crystal	space group	system	theory	calculated band gap [eV]
GeSi2N4	#11	+0.5% (100) biaxial strain	GFN1-xTB (tight binding)	3.6